compound, space group, system, theory, remark, result
Si, Fd-3m, "ordered alloy with B on 1 of 8 Si sites, neutral Si7B cell of symmetry P-43m, in tension along [111], other stresses relaxed", r²SCAN, -, tensile stress (true) at 15% extension 21.8 GPa; tensile stress (true) at 17.5% extension 23.3 GPa; tensile stress (true) at 18.2% extension 23.3 GPa; tensile stress (true) at 18.8% extension 23.4 GPa; tensile stress (true) at 19.4% extension 23.0 GPa
cubic CoSi2, Fm-3m, "fluorite-type structure, under a constant hydrostatic pressure of 8 GPa, in tension along [100], other stresses relaxed, stress and strain counted from the hydrostatic state", r²SCAN, "run without spin, though a magnetic state lies lower at the highest stress; past the first instability in r2SCAN", tensile stress (true) at 30% extension 34.8 GPa; tensile stress (true) at 32.5% extension 37.6 GPa; tensile stress (true) at 35% extension 40.1 GPa; tensile stress (true) at 37.5% extension 42.3 GPa; tensile stress (true) at 40% extension 44.2 GPa; tensile stress (true) at 42.5% extension 45.9 GPa